Relaxed structures from a DFT study of La on Hf's site next to interstitial Cu in HfO2 (P21/c)

They can include metastable forms and reference structures, such as a clean host or a free molecule. Learned potentials proposed many of the starting structures, and made any amorphous part.

A periodic cell (CuHf47LaO96, charge -2), relaxed in HSE06:
145
Lattice="-4.2489 10.3633 -5.2169 4.2489 10.3633 5.2169 11.0918 -5.1816 -5.2374" pbc="T T T"
Hf 7.797 5.355 -8.922
O 6.298 6.375 -7.81
O 6.663 3.8 -7.738
O 6.721 9.105 -7.614
O 8.515 0.946 -7.119
O 3.38 6.047 -7.038
O 8.58 6.088 -7.038
O 8.506 11.263 -7.041
Hf 5.107 4.96 -6.745
Hf 5.068 10.182 -6.73
Hf 7.328 2.354 -6.334
Hf 7.326 7.547 -6.298
Hf 2.202 7.562 -6.319
O 3.926 3.432 -6.071
O 8.6 -1.388 -5.993
O 9.027 3.484 -6.037
O -1.19 8.625 -6.033
O 3.928 8.636 -6.047
O 9.036 8.65 -6.02
O 5.738 1.267 -5.36
O 10.834 1.286 -5.344
O 0.625 6.441 -5.344
O 5.727 6.448 -5.31
O 10.867 6.439 -5.323
O 0.615 11.614 -5.319
O 5.732 11.644 -5.336
O 10.854 11.593 -5.343
O 6.221 3.942 -5.127
O 1.111 9.106 -5.1
O 6.208 9.112 -5.084
O 8.022 1.756 -4.423
O 2.94 6.947 -4.438
O 8.05 6.899 -4.419
O -2.203 12.105 -4.411
O 2.907 12.108 -4.388
O 8.033 12.092 -4.423
Hf 4.664 2.817 -4.162
Hf 9.766 2.798 -4.164
La 9.736 -2.434 -4.125
Hf -0.441 7.967 -4.135
Hf 4.654 7.995 -4.137
Hf 9.762 8.006 -4.147
Hf -0.503 13.162 -4.149
Hf 4.631 13.164 -4.146
Hf 9.77 13.157 -4.139
Hf 6.849 0.236 -3.685
Hf 11.974 0.219 -3.723
Hf 1.778 5.402 -3.74
Hf 6.854 5.4 -3.703
Hf 11.975 5.396 -3.703
Hf 1.749 10.58 -3.69
Hf 6.849 10.582 -3.712
Hf 12.003 10.596 -3.72
Hf 6.825 15.714 -3.696
O 3.551 4.373 -3.485
O 8.611 14.709 -3.451
O 8.58 4.316 -3.436
O -1.588 9.487 -3.411
O 3.482 9.518 -3.431
O 8.547 9.49 -3.433
O 3.477 14.689 -3.427
O 8.544 -0.696 -3.328
O 5.283 1.352 -2.729
O 10.422 1.363 -2.723
O 0.219 6.517 -2.731
O 5.302 6.533 -2.725
O 10.391 6.522 -2.731
O 0.2 11.7 -2.716
O 5.286 11.698 -2.746
O 10.387 11.683 -2.741
O 5.288 16.861 -2.709
O 0.915 3.888 -2.643
O 5.791 -1.339 -2.49
O 5.796 3.85 -2.506
O 10.899 3.858 -2.515
O 0.696 9.021 -2.491
O 5.772 9.035 -2.495
O 10.822 9.048 -2.541
O 0.672 14.2 -2.491
O 5.766 14.189 -2.529
O 2.537 0.868 -1.827
O 7.566 0.906 -1.753
O 7.579 6.034 -1.815
O 2.529 6.078 -1.837
Cu 13.811 7.577 -1.837
O 2.486 11.213 -1.787
O 7.583 11.226 -1.822
O 2.488 16.379 -1.795
O 12.673 6.015 -1.74
Hf -0.873 4.885 -1.607
Hf 4.209 -0.209 -1.518
Hf 9.296 4.945 -1.549
Hf 4.199 4.958 -1.541
Hf 4.21 10.147 -1.527
Hf -0.857 10.153 -1.508
Hf 9.287 10.167 -1.541
Hf -0.893 15.326 -1.527
Hf 4.208 15.311 -1.519
Hf 1.251 2.396 -1.166
Hf 6.4 2.391 -1.079
Hf 11.559 2.378 -1.107
Hf 1.317 7.53 -1.091
Hf 6.415 7.55 -1.097
Hf 11.333 7.604 -1.051
Hf 1.342 12.746 -1.067
Hf 6.427 12.75 -1.111
Hf 1.338 17.898 -1.086
O 3.064 3.446 -0.837
O 13.286 3.442 -0.822
O 8.136 3.458 -0.807
O 3.04 8.639 -0.807
O 8.112 8.637 -0.823
O 3.065 13.788 -0.821
O 4.904 11.614 -0.159
O -0.107 1.056 -0.144
O 4.847 6.424 -0.121
O 9.788 6.41 -0.14
O 0.381 4.033 0.011
O 5.398 14.306 0.037
O 5.346 3.927 0.115
O 10.46 3.921 0.083
O 0.254 9.119 0.123
O 5.341 9.092 0.098
O 10.33 9.123 0.125
O 0.257 14.276 0.119
O 0.263 19.379 0.12
O 2.076 6.89 0.793
O 7.119 6.918 0.819
O 11.997 6.915 0.764
O 2.078 12.082 0.84
O 7.207 12.095 0.769
O 2.068 17.297 0.789
Hf 3.786 7.971 1.071
Hf 8.862 7.952 1.103
Hf 3.849 13.155 1.126
Hf 5.985 5.377 1.521
Hf 6.077 10.559 1.461
O 2.687 14.806 1.663
O 2.615 4.32 1.808
O 2.6 9.479 1.805
O 7.749 9.469 1.816
O 4.583 11.539 2.387
O 4.432 6.491 2.492
O 4.935 8.964 2.703
Hf 3.413 10.064 3.674

A periodic cell (CuHf47LaO96, charge +1, net moment 1 μB), relaxed in HSE06:
145
Lattice="-4.2489 10.3633 -5.2169 4.2489 10.3633 5.2169 11.0918 -5.1816 -5.2374" pbc="T T T"
Hf 7.809 5.348 -8.917
O 6.318 6.362 -7.791
O 6.652 3.817 -7.738
O 6.689 9.118 -7.633
O 3.388 6.071 -7.063
O 8.496 11.262 -7.058
O 8.53 0.864 -6.98
O 8.586 6.081 -7.034
Hf 5.085 4.974 -6.746
Hf 5.071 10.213 -6.746
Hf 7.259 2.44 -6.327
Hf 7.336 7.549 -6.285
Hf 2.205 7.56 -6.325
O 8.944 -1.573 -6.163
O 3.936 8.646 -6.101
O 3.905 3.452 -6.045
O 9.01 3.462 -6.033
O -1.217 8.61 -6.01
O 9.042 8.65 -6.02
O 10.827 1.253 -5.375
O 0.639 6.439 -5.356
O 5.727 11.634 -5.354
O 5.702 1.281 -5.296
O 5.727 6.443 -5.302
O 10.871 6.433 -5.329
O 0.605 11.601 -5.292
O 10.847 11.589 -5.322
Cu 8.519 0.043 -5.25
O 6.22 3.925 -5.128
O 1.105 9.095 -5.107
O 6.211 9.12 -5.098
O 2.946 6.93 -4.451
O 8.019 1.696 -4.428
O 8.054 6.899 -4.416
O -2.172 12.098 -4.396
O 2.902 12.117 -4.376
O 8.04 12.089 -4.434
Hf 4.672 8.002 -4.151
La 9.765 -2.509 -4.092
Hf 4.614 2.83 -4.149
Hf 9.792 2.844 -4.148
Hf -0.444 7.965 -4.144
Hf 9.769 7.995 -4.149
Hf -0.46 13.162 -4.113
Hf 4.635 13.167 -4.141
Hf 9.763 13.163 -4.144
Hf 1.81 5.401 -3.771
Hf 11.993 0.21 -3.723
Hf 6.848 5.404 -3.693
Hf 12.007 5.41 -3.71
Hf 11.997 10.545 -3.712
Hf 1.758 10.569 -3.69
Hf 6.871 10.578 -3.71
Hf 6.825 15.72 -3.717
Hf 6.619 0.248 -3.551
O 8.479 -0.653 -3.472
O 3.516 4.369 -3.458
O 8.563 4.288 -3.434
O -1.591 9.474 -3.407
O 3.49 9.507 -3.446
O 8.588 9.499 -3.422
O 3.488 14.709 -3.439
O 8.607 14.707 -3.442
O 10.408 1.362 -2.753
O 0.235 6.495 -2.765
O 5.182 1.397 -2.652
O 5.283 6.536 -2.718
O 10.415 6.51 -2.743
O 0.206 11.693 -2.704
O 5.303 11.692 -2.742
O 10.45 11.688 -2.705
O 5.303 16.883 -2.734
O 0.776 3.79 -2.609
O 5.752 -1.322 -2.479
O 5.783 3.863 -2.505
O 10.901 3.865 -2.523
O 0.693 9.002 -2.498
O 5.79 9.032 -2.504
O 10.88 9.038 -2.521
O 0.667 14.209 -2.489
O 5.774 14.195 -2.523
O 2.484 0.813 -1.799
O 7.523 0.894 -1.757
O 2.479 6.02 -1.819
O 7.581 6.042 -1.821
O 12.764 6.098 -1.829
O 2.491 11.198 -1.792
O 7.612 11.237 -1.816
O 2.486 16.394 -1.785
Hf -0.655 4.939 -1.68
Hf 4.17 -0.233 -1.473
Hf 9.294 4.949 -1.544
Hf 4.216 4.978 -1.523
Hf -0.86 10.147 -1.508
Hf 4.221 10.144 -1.543
Hf 9.311 10.155 -1.531
Hf -0.898 15.334 -1.523
Hf 4.213 15.33 -1.542
Hf 1.377 2.35 -1.104
Hf 11.564 2.387 -1.111
Hf 11.472 7.523 -1.147
Hf 1.355 7.559 -1.086
Hf 6.421 7.561 -1.096
Hf 1.332 12.732 -1.091
Hf 6.433 12.739 -1.113
Hf 1.306 17.9 -1.065
Hf 6.389 2.417 -1.04
O 3.071 13.787 -0.854
O 3.109 3.409 -0.841
O 8.135 3.455 -0.805
O 13.276 3.469 -0.818
O 3.064 8.617 -0.823
O 8.14 8.642 -0.824
O -0.093 1.12 -0.17
O 9.845 6.434 -0.181
O 4.856 6.434 -0.11
O 4.883 11.611 -0.144
O 0.376 3.986 -0.042
O 5.35 3.939 0.129
O 10.456 3.921 0.079
O 0.251 9.103 0.118
O 5.348 9.106 0.106
O 10.435 9.145 0.107
O 0.268 14.28 0.125
O 5.374 14.299 0.054
O 0.256 19.4 0.134
O 12.05 6.887 0.706
O 2.062 6.907 0.798
O 7.14 6.93 0.813
O 2.085 12.089 0.796
O 7.154 12.11 0.809
O 2.07 17.25 0.841
Hf 3.82 13.135 1.027
Hf 3.793 7.977 1.084
Hf 8.872 7.961 1.056
Hf 5.999 5.399 1.533
Hf 6.014 10.564 1.506
O 2.681 14.691 1.746
O 2.614 4.317 1.799
O 2.616 9.487 1.79
O 7.751 9.513 1.794
O 4.432 6.515 2.509
O 4.45 11.684 2.461
O 4.932 9.009 2.717
Hf 3.381 10.122 3.674

A periodic cell (CuHf47LaO96, charge +2), relaxed in HSE06:
145
Lattice="-4.2489 10.3633 -5.2169 4.2489 10.3633 5.2169 11.0918 -5.1816 -5.2374" pbc="T T T"
Hf 7.369 5.43 -8.828
O 5.908 6.557 -7.932
O 6.605 3.86 -7.703
O 6.634 9.041 -7.728
O 8.215 6.173 -7.174
O 8.479 11.231 -7.054
O 8.431 0.814 -7.024
O 3.296 5.964 -6.985
Hf 5.021 4.959 -6.687
Hf 5.069 10.171 -6.743
Hf 7.28 2.355 -6.302
Hf 2.237 7.536 -6.322
Hf 7.234 7.637 -6.267
O 9.02 -1.731 -6.055
O 3.946 8.598 -6.063
O 9.016 3.267 -6.046
O 3.896 3.419 -6.013
O 9.016 8.638 -6.022
O -1.231 8.784 -6.028
O 0.646 11.604 -5.387
O 10.838 11.637 -5.358
O 10.811 -3.899 -5.315
O 5.715 1.245 -5.348
O 10.861 1.218 -5.336
O 5.72 6.439 -5.303
O 0.612 6.466 -5.334
Cu -1.732 10.342 -5.274
O 5.719 11.629 -5.338
O 10.993 6.591 -5.21
O 1.132 9.102 -5.214
O 6.205 3.923 -5.111
O 6.188 9.133 -5.089
O 8.078 6.876 -4.454
O -2.148 11.909 -4.479
O 8.016 1.735 -4.389
O 2.917 6.921 -4.411
O 2.941 12.11 -4.426
O 8.018 12.085 -4.425
Hf 9.692 -2.341 -4.153
Hf 9.712 13.14 -4.154
Hf 4.647 2.803 -4.142
Hf 9.775 2.786 -4.148
Hf -0.376 7.906 -4.142
Hf 4.645 7.983 -4.118
Hf 9.783 8.004 -4.136
Hf -0.378 13.225 -4.149
Hf 4.662 13.173 -4.134
Hf 6.907 0.211 -3.78
Hf 11.984 0.207 -3.706
Hf 1.779 5.393 -3.691
Hf 6.882 5.394 -3.705
Hf 12.019 5.407 -3.697
O -1.753 9.536 -3.691
Hf 1.793 10.581 -3.722
Hf 6.851 10.582 -3.682
Hf 11.993 10.583 -3.719
Hf 6.866 15.743 -3.714
O 8.616 -0.808 -3.454
O 8.614 4.324 -3.463
O 3.488 4.325 -3.425
O 3.506 9.521 -3.441
O 8.572 9.509 -3.43
O 3.48 14.689 -3.414
O 8.6 14.69 -3.426
O 5.342 1.324 -2.775
O 10.41 11.703 -2.754
O 0.325 11.827 -2.807
O 10.413 1.329 -2.728
O 0.171 6.485 -2.718
O 5.296 6.509 -2.716
O 10.421 6.514 -2.71
O 5.29 11.702 -2.712
O 5.303 16.877 -2.737
O 5.897 -1.39 -2.596
O 0.731 8.948 -2.639
O 5.78 3.835 -2.504
O 0.672 3.865 -2.501
O 10.903 3.851 -2.491
O 5.78 9.021 -2.491
O 10.9 9.029 -2.543
O 5.786 14.197 -2.504
O 0.694 14.278 -2.5
O 7.565 0.818 -1.799
O 2.495 6.041 -1.808
O 7.611 6.041 -1.827
O 12.746 6.059 -1.817
O 2.495 11.209 -1.803
O 7.596 11.229 -1.79
O 2.54 16.494 -1.817
Hf 4.509 -0.212 -1.69
O 2.564 0.801 -1.667
Hf 9.348 4.972 -1.553
Hf 9.324 10.149 -1.558
Hf -0.927 4.981 -1.528
Hf 4.221 4.978 -1.537
Hf 4.214 10.148 -1.522
La -0.954 10.271 -1.477
Hf -0.908 15.312 -1.52
Hf 4.246 15.346 -1.547
Hf 6.488 2.397 -1.101
Hf 11.535 2.374 -1.111
Hf 1.262 2.471 -1.1
Hf 6.443 7.548 -1.103
Hf 1.32 7.562 -1.082
Hf 11.536 7.561 -1.12
Hf 6.419 12.728 -1.076
Hf 1.393 12.782 -1.079
Hf 1.261 17.882 -1.095
O 3.031 3.438 -0.814
O 13.259 3.449 -0.83
O 8.18 3.457 -0.828
O 3.054 8.623 -0.815
O 8.162 8.632 -0.835
O 3.084 13.85 -0.802
O 4.881 6.431 -0.11
O 9.973 6.431 -0.133
O 4.889 11.602 -0.098
O 10.477 9.109 0.045
O 0.255 3.888 0.111
O 5.364 3.935 0.103
O 10.471 3.927 0.105
O 5.362 9.102 0.12
O 0.252 14.341 0.094
O 5.379 14.307 0.105
O 0.195 19.487 0.108
O 0.325 9.039 0.208
O 2.1 6.855 0.792
O 7.191 6.914 0.783
O 12.235 6.936 0.8
O 2.183 12.054 0.802
O 2.089 17.286 0.783
O 7.163 12.08 0.883
Hf 8.925 7.953 1.019
Hf 3.778 7.97 1.073
Hf 3.818 13.176 1.087
Hf 6.026 5.423 1.524
Hf 6.009 10.521 1.507
O 2.582 4.224 1.814
O 2.653 9.494 1.818
O 7.783 9.496 1.798
O 2.623 14.683 1.791
O 4.436 6.522 2.505
O 4.532 11.703 2.536
O 4.955 9.029 2.739
Hf 3.337 10.135 3.693

A periodic cell (CuHf47LaO96, charge +1, net moment 1 μB), relaxed in HSE06:
145
Lattice="-4.2489 10.3633 -5.2169 4.2489 10.3633 5.2169 11.0918 -5.1816 -5.2374" pbc="T T T"
Hf 7.429 5.424 -8.827
O 5.932 6.556 -7.942
O 6.599 3.849 -7.711
O 6.639 9.04 -7.73
O 8.19 6.114 -7.101
O 8.435 0.813 -7.025
O 3.303 5.978 -6.993
O 8.477 11.231 -7.047
Hf 5.033 4.965 -6.703
Hf 5.068 10.167 -6.748
Hf 7.283 2.353 -6.303
Hf 2.222 7.539 -6.32
Hf 7.238 7.634 -6.27
O 9.02 -1.733 -6.057
O 3.941 8.6 -6.061
O -1.184 8.691 -6.079
O 9.012 3.262 -6.025
O 3.902 3.428 -6.025
O 9.027 8.626 -6.036
O 5.716 1.243 -5.352
O 0.638 11.603 -5.391
O 10.841 11.642 -5.361
O 10.815 -3.909 -5.319
O 10.862 1.223 -5.337
O 5.717 6.442 -5.306
O 0.619 6.454 -5.334
Cu -1.749 10.33 -5.281
O 5.723 11.626 -5.341
O 10.991 6.593 -5.208
O 1.137 9.109 -5.208
O 6.208 3.926 -5.114
O 6.189 9.133 -5.093
O 8.012 1.728 -4.383
O 2.918 6.921 -4.412
O 8.062 6.902 -4.429
O -2.176 11.993 -4.431
O 2.941 12.104 -4.433
O 8.019 12.092 -4.423
Hf 9.707 -2.348 -4.158
Hf 9.726 13.145 -4.158
Hf -0.417 13.213 -4.15
Hf 4.648 2.807 -4.148
Hf 9.771 2.785 -4.145
Hf -0.404 7.937 -4.149
Hf 4.643 7.984 -4.123
Hf 9.784 8.001 -4.138
Hf 4.659 13.171 -4.141
Hf 6.898 0.205 -3.771
Hf 11.987 0.211 -3.711
Hf 1.768 5.397 -3.694
Hf 6.88 5.398 -3.707
Hf 12.019 5.407 -3.696
Hf 1.789 10.578 -3.728
Hf 6.855 10.584 -3.688
Hf 11.995 10.583 -3.722
Hf 6.867 15.745 -3.714
O -1.767 9.478 -3.619
O 8.612 -0.821 -3.452
O 8.614 4.331 -3.465
O 3.487 4.327 -3.431
O 3.512 9.526 -3.443
O 8.582 9.52 -3.442
O 3.482 14.683 -3.426
O 8.595 14.688 -3.432
O 5.338 1.324 -2.776
O 10.412 11.697 -2.756
O 0.328 11.825 -2.809
O 10.413 1.327 -2.729
O 0.166 6.488 -2.721
O 5.297 6.513 -2.719
O 10.418 6.511 -2.71
O 5.294 11.703 -2.717
O 5.299 16.875 -2.739
O 5.88 -1.388 -2.591
O 0.756 8.945 -2.638
O 5.78 3.837 -2.509
O 10.899 3.849 -2.489
O 0.679 3.859 -2.499
O 5.785 9.023 -2.495
O 10.899 9.023 -2.542
O 5.787 14.2 -2.508
O 0.688 14.272 -2.498
O 2.56 0.832 -1.751
O 7.569 0.819 -1.8
O 2.496 6.045 -1.812
O 7.602 6.03 -1.818
O 12.744 6.054 -1.816
O 2.498 11.21 -1.804
O 7.598 11.225 -1.796
O 2.525 16.446 -1.823
Hf 4.459 -0.22 -1.686
Hf 9.343 4.969 -1.551
Hf 9.326 10.147 -1.561
Hf -0.916 4.976 -1.529
Hf 4.22 4.975 -1.539
Hf 4.217 10.148 -1.523
La -0.943 10.252 -1.485
Hf -0.9 15.323 -1.52
Hf 4.244 15.343 -1.546
Hf 1.282 2.441 -1.093
Hf 6.472 2.389 -1.103
Hf 11.538 2.376 -1.109
Hf 6.44 7.55 -1.103
Hf 1.323 7.561 -1.086
Hf 11.539 7.558 -1.119
Hf 6.425 12.732 -1.083
Hf 1.39 12.78 -1.083
Hf 1.3 17.886 -1.103
O 8.171 8.617 -0.852
O 3.034 3.449 -0.82
O 8.177 3.448 -0.836
O 13.259 3.453 -0.829
O 3.058 8.625 -0.817
O 3.086 13.841 -0.806
O 4.879 6.428 -0.114
O 9.974 6.428 -0.133
O 4.89 11.606 -0.103
O 10.476 9.106 0.046
O 0.25 3.898 0.107
O 5.359 3.926 0.099
O 10.467 3.927 0.103
O 5.365 9.102 0.116
O 0.253 14.341 0.095
O 5.379 14.302 0.104
O 0.205 19.484 0.104
O 0.326 9.037 0.212
O 2.1 6.863 0.792
O 7.185 6.913 0.787
O 12.241 6.933 0.796
O 2.181 12.052 0.8
O 7.169 12.091 0.845
O 2.091 17.257 0.773
Hf 8.92 7.953 1.02
Hf 3.787 7.975 1.074
Hf 3.819 13.173 1.089
Hf 6.018 5.407 1.517
Hf 6.02 10.546 1.512
O 2.597 4.266 1.81
O 2.65 9.491 1.817
O 7.788 9.507 1.756
O 2.622 14.674 1.794
O 4.443 6.526 2.499
O 4.505 11.704 2.53
O 4.957 9.033 2.733
Hf 3.348 10.135 3.693

A periodic cell (CuHf47LaO96), relaxed in HSE06:
145
Lattice="-4.2489 10.3633 -5.2169 4.2489 10.3633 5.2169 11.0918 -5.1816 -5.2374" pbc="T T T"
Hf 7.8 5.354 -8.915
O 6.31 6.375 -7.803
O 6.657 3.808 -7.725
O 6.711 9.116 -7.621
O 3.397 6.083 -7.072
O 8.525 0.878 -7.022
O 8.579 6.078 -7.028
O 8.504 11.264 -7.05
Hf 5.097 4.972 -6.746
Hf 5.077 10.202 -6.749
O 9.084 -1.841 -6.355
Hf 7.286 2.404 -6.293
Hf 2.207 7.568 -6.327
Hf 7.335 7.555 -6.29
O 3.936 8.643 -6.08
O 3.895 3.467 -6.039
O 9.024 3.459 -6.047
O -1.2 8.623 -6.023
O 9.05 8.651 -6.025
Cu 8.074 -0.375 -5.545
O 10.844 1.278 -5.361
O 5.682 1.294 -5.301
O 0.638 6.445 -5.35
O 10.872 6.434 -5.339
O 5.73 6.453 -5.306
O 0.608 11.61 -5.291
O 5.732 11.637 -5.342
O 10.858 11.596 -5.329
O 6.21 3.945 -5.125
O 1.115 9.107 -5.112
O 6.213 9.121 -5.09
O 7.979 1.805 -4.373
O 2.939 6.928 -4.443
O 8.052 6.917 -4.413
O -2.181 12.111 -4.388
O 2.898 12.136 -4.358
O 8.044 12.09 -4.424
Hf 9.757 2.812 -4.152
Hf 9.777 7.998 -4.155
La 9.749 -2.47 -4.101
Hf 4.626 2.837 -4.145
Hf -0.437 7.976 -4.143
Hf 4.667 8.002 -4.145
Hf -0.465 13.169 -4.113
Hf 4.642 13.169 -4.137
Hf 9.771 13.161 -4.135
Hf 11.988 0.222 -3.719
Hf 1.786 5.403 -3.742
Hf 6.856 5.412 -3.696
Hf 12.004 5.374 -3.731
Hf 1.76 10.577 -3.688
Hf 6.871 10.581 -3.706
Hf 12.009 10.568 -3.731
Hf 6.829 15.725 -3.715
Hf 6.735 0.319 -3.55
O 8.508 -0.639 -3.439
O 8.584 4.334 -3.443
O 3.502 4.365 -3.443
O -1.584 9.492 -3.415
O 3.496 9.52 -3.442
O 8.593 9.503 -3.424
O 3.498 14.716 -3.435
O 8.61 14.705 -3.442
O 10.418 6.495 -2.764
O 10.418 1.358 -2.737
O 0.224 6.51 -2.743
O 5.288 6.543 -2.716
O 0.208 11.701 -2.705
O 5.302 11.697 -2.733
O 10.441 11.68 -2.711
O 5.307 16.888 -2.731
O 5.209 1.415 -2.648
O 0.744 3.817 -2.576
O 5.773 -1.309 -2.495
O 10.896 3.847 -2.527
O 5.787 3.88 -2.5
O 0.701 9.013 -2.504
O 5.796 9.037 -2.497
O 10.894 9.023 -2.534
O 0.678 14.213 -2.492
O 5.777 14.199 -2.514
O 2.494 0.838 -1.8
O 2.489 6.035 -1.815
O 12.718 5.967 -1.828
O 7.585 6.05 -1.814
O 2.487 11.195 -1.777
O 7.61 11.237 -1.809
O 2.491 16.392 -1.778
O 7.543 0.909 -1.713
Hf -0.739 4.961 -1.61
Hf 4.194 -0.218 -1.497
Hf 9.299 4.948 -1.549
Hf 4.215 4.985 -1.525
Hf -0.86 10.148 -1.511
Hf 4.224 10.149 -1.532
Hf 9.323 10.168 -1.541
Hf -0.89 15.338 -1.527
Hf 4.218 15.33 -1.53
Hf 11.513 7.458 -1.197
Hf 1.357 2.367 -1.101
Hf 11.566 2.386 -1.108
Hf 1.345 7.561 -1.083
Hf 6.438 7.57 -1.091
Hf 1.334 12.738 -1.087
Hf 6.433 12.743 -1.099
Hf 1.322 17.914 -1.069
Hf 6.386 2.432 -1.034
O 3.077 13.78 -0.852
O 3.102 3.421 -0.834
O 13.296 3.443 -0.82
O 8.138 3.463 -0.801
O 3.073 8.616 -0.827
O 8.163 8.65 -0.816
O -0.096 1.116 -0.167
O 9.846 6.428 -0.183
O 4.879 6.441 -0.112
O 4.878 11.619 -0.13
O 0.372 4.008 -0.012
O 5.35 3.948 0.131
O 10.465 3.919 0.084
O 0.254 9.101 0.107
O 5.359 9.115 0.107
O 10.484 9.161 0.083
O 0.27 14.285 0.113
O 5.369 14.302 0.072
O 0.261 19.402 0.137
O 12.054 6.878 0.684
O 2.079 6.905 0.798
O 7.161 6.945 0.825
O 2.066 12.107 0.827
O 7.158 12.117 0.812
O 2.07 17.285 0.827
Hf 3.805 7.977 1.076
Hf 8.903 7.983 1.057
Hf 3.802 13.16 1.059
Hf 6.014 5.408 1.533
Hf 6.016 10.578 1.513
O 2.698 14.76 1.702
O 2.622 4.328 1.801
O 2.639 9.488 1.769
O 7.752 9.518 1.79
O 4.446 6.52 2.505
O 4.446 11.691 2.471
O 4.942 9.015 2.717
Hf 3.387 10.112 3.678

A periodic cell (CuHf47LaO96), relaxed in HSE06:
145
Lattice="-4.2489 10.3633 -5.2169 4.2489 10.3633 5.2169 11.0918 -5.1816 -5.2374" pbc="T T T"
Hf 7.796 5.353 -8.915
O 6.308 6.366 -7.804
O 6.664 3.796 -7.731
O 6.724 9.106 -7.612
O 8.508 0.908 -7.073
O 3.388 6.056 -7.056
O 8.585 6.084 -7.043
O 8.499 11.254 -7.047
Hf 5.107 4.959 -6.743
Hf 5.062 10.186 -6.739
Hf 7.317 2.368 -6.315
Hf 7.334 7.549 -6.291
Hf 2.205 7.562 -6.327
O 8.851 -1.603 -6.187
O 3.919 3.433 -6.061
O 3.931 8.625 -6.065
O 9.031 3.472 -6.04
O -1.198 8.638 -6.036
O 9.049 8.645 -6.026
O 10.831 1.287 -5.353
O 5.724 1.265 -5.346
O 0.629 6.448 -5.347
O 5.727 6.444 -5.308
O 10.879 6.431 -5.33
O 0.602 11.615 -5.321
O 5.723 11.633 -5.338
O 10.86 11.59 -5.333
O 6.212 3.935 -5.123
O 1.115 9.112 -5.121
O 6.207 9.106 -5.085
O 8.01 1.774 -4.409
O 2.93 6.931 -4.435
O 8.055 6.9 -4.419
O -2.189 12.113 -4.404
O 2.896 12.12 -4.383
O 8.026 12.08 -4.416
Hf 4.648 2.812 -4.154
Hf 9.758 2.809 -4.153
Hf -0.436 7.978 -4.15
Hf 9.768 8.001 -4.153
La 9.72 -2.452 -4.076
Hf 4.657 7.99 -4.142
Hf 9.762 13.133 -4.118
Hf -0.459 13.17 -4.12
Hf 4.633 13.16 -4.148
Hf 11.98 0.212 -3.714
Hf 6.838 0.252 -3.682
Hf 1.781 5.407 -3.721
Hf 6.854 5.401 -3.705
Hf 11.987 5.38 -3.716
Hf 1.758 10.577 -3.696
Hf 6.856 10.567 -3.709
Hf 12 10.575 -3.718
Hf 6.835 15.708 -3.709
O 3.501 4.342 -3.452
O 3.496 14.716 -3.457
O 8.616 14.701 -3.452
O 8.555 -0.668 -3.381
O 8.58 4.324 -3.44
O -1.595 9.483 -3.415
O 3.486 9.515 -3.436
O 8.569 9.489 -3.431
O 5.262 1.358 -2.719
O 10.421 1.356 -2.73
O 0.207 6.521 -2.73
O 5.287 6.527 -2.723
O 10.405 6.51 -2.743
O 0.207 11.703 -2.713
O 5.293 11.691 -2.738
O 10.411 11.668 -2.73
O 5.301 16.872 -2.728
O 0.744 3.863 -2.59
O 5.767 -1.334 -2.512
O 10.896 3.849 -2.524
O 5.783 3.855 -2.51
O 0.699 9.021 -2.505
O 5.777 9.028 -2.494
O 10.856 9.032 -2.539
O 0.676 14.209 -2.496
O 5.776 14.187 -2.533
O 2.493 0.861 -1.826
O 7.571 6.035 -1.813
O 2.505 6.051 -1.821
O 2.489 11.211 -1.784
O 7.598 11.218 -1.815
O 2.5 16.392 -1.804
O 7.548 0.886 -1.749
O 12.654 5.945 -1.742
Hf 9.29 4.94 -1.551
Hf -0.849 5.002 -1.57
Hf 4.233 15.352 -1.565
Hf 4.217 -0.21 -1.53
Hf 4.224 4.981 -1.539
Hf -0.861 10.145 -1.512
Hf 4.215 10.149 -1.535
Hf 9.313 10.159 -1.543
Hf -0.894 15.334 -1.526
Hf 1.373 2.401 -1.097
Hf 6.399 2.394 -1.079
Hf 11.537 2.364 -1.107
Hf 11.358 7.546 -1.099
Hf 1.334 7.555 -1.086
Hf 6.43 7.562 -1.095
Hf 1.324 12.738 -1.084
Hf 6.452 12.735 -1.124
Hf 1.344 17.894 -1.076
O 3.068 13.808 -0.875
O 3.094 3.438 -0.83
O 8.141 3.442 -0.819
O 13.282 3.394 -0.808
O 3.053 8.631 -0.814
O 8.142 8.638 -0.824
O -0.116 1.1 -0.19
O 9.8 6.421 -0.161
O 4.859 6.439 -0.118
O 4.885 11.631 -0.142
O 0.331 4.006 -0.013
O 5.398 14.326 0.031
O 5.351 3.939 0.115
O 10.46 3.917 0.076
O 0.26 9.109 0.117
O 5.343 9.121 0.111
O 10.422 9.115 0.091
O 0.268 14.276 0.113
O 0.251 19.384 0.136
O 12.02 6.892 0.72
O 2.07 6.898 0.796
O 7.131 6.944 0.823
O 2.096 12.102 0.836
O 7.164 12.106 0.793
O 2.086 17.265 0.793
Hf 3.855 13.22 0.958
Hf 3.792 7.971 1.069
Hf 8.872 7.982 1.079
Hf 6.001 5.397 1.516
Hf 6.015 10.585 1.509
O 2.673 14.729 1.719
O 2.619 4.321 1.796
O 2.62 9.48 1.811
O 7.72 9.516 1.78
O 4.442 6.516 2.5
O 4.413 11.731 2.46
O 4.938 9.013 2.721
Cu 2.862 12.596 3.28
Hf 3.382 9.995 3.723
